Simulation summary

Q: What does r2SCAN give for Al₄RuSc in Pmma?
A: The Sc 3d partial density of states at the Fermi level per eV per Sc atom is 0.44, the Ru 4d partial density of states at the Fermi level per eV per Ru atom is 0.43 and the Al 3p partial density of states at the Fermi level per eV per Al atom is 0.21.

Q: What does r2SCAN give for Cr₂GaV in Ama2?
A: The V 3d partial density of states at the Fermi level per eV per V atom is 0.74, the Cr 3d partial density of states at the Fermi level per eV per Cr atom is 0.45, the Ga 4s partial density of states at the Fermi level per eV per Ga atom is 0.032 and the Ga 4p partial density of states at the Fermi level per eV per Ga atom is 0.21.

Task: estimate the r2SCAN result for Sc2Rh3Si5 in Ibam.
Answer: Sc 3d partial density of states at the Fermi level per eV per Sc atom 0.59, Rh 4d partial density of states at the Fermi level per eV per Rh atom 0.31 and Si 3p partial density of states at the Fermi level per eV per Si atom 0.23

Q: What does r²SCAN+rVV10 give for Y6GeSe4 in Cmcm?
A: The Y 4d partial density of states at the Fermi level per eV per Y atom is 0.81, the Ge 4s partial density of states at the Fermi level per eV per Ge atom is 0.011, the Ge 4p partial density of states at the Fermi level per eV per Ge atom is 0.097 and the Se 4p partial density of states at the Fermi level per eV per Se atom is 0.069.